HSE06 run on La2NiO3F2 (Cccm) finished: computed least direct gap = 4.50 eV
r2SCAN run on La4Au2N (Cmce) finished: absorption of a small sphere in water (400 to 700 nm) = 30 μm²/μm³, absorption of a small sphere in water (700 to 1350 nm) = 6.5 μm²/μm³
r2SCAN run on Hf2Hg (I4/mmm) finished: elastic constant (C11) = 193 GPa, elastic constant (C12) = 70.8 GPa, elastic constant (C13) = 108 GPa, elastic constant (C33) = 145 GPa, elastic constant (C44) = 103 GPa, elastic constant (C66) = 41.6 GPa
r2SCAN+U run on CaFe2SnO6 (R3) finished: mean Bader basin volume (Ca) = 11.4 Å³, mean Bader basin volume (Fe) = 7.9 Å³, mean Bader basin volume (Sn) = 10.5 Å³, mean Bader basin volume (O) = 12.9 Å³
r2SCAN+U run on Rb4U3NbO12 (Im-3m) finished: nearest neighbours (Nb–O) = 2.04 Å, nearest neighbours (U–O) = 2.13 Å, nearest neighbours (Rb–O) = 3.01 Å
r2SCAN run on MgCrO4 (Cmcm) finished: shear modulus = 48.1 GPa, Young's modulus = 118 GPa, Poisson ratio = 0.23, density = 3.22 g/cm³, hydrostatic bulk modulus = 66.9 GPa, universal anisotropy index = 0.41
r2SCAN run on K3LiHf2S6 (C2/m) finished: nearest neighbours (Hf–S) = 2.57 Å, nearest neighbours (Li–S) = 2.71 Å, nearest neighbours (K–S) = 3.06 Å
r2SCAN run on CsCu2SbCl6 (R-3) finished: r2SCAN gap without the coupling = 2.26 eV